Computed values

amorphous SiO2 with 4.1 Si-CH3 per nm², one impact of a neutral 25 eV H atom, incident along the normal, on a line that passes 0.98 Å from H 1.2 Å above the top and 1.54 Å from H 1.4 Å above the top, slab at 0 K / r2SCAN molecular dynamics (remark: not checked against measurements; the slab is thin for this impact; one trajectory, not a mean; a learned potential made the glass) / number of substrate bonds left broken 0.00